Calculated properties

| formula | space group | method | formation energy from the elements [eV per atom] |
|---|---|---|---|
| NbRu5Si4 | P4/mmm | r²SCAN | -0.61 |
| Li2Mo4O13 | P-1 | r²SCAN | -2.15 |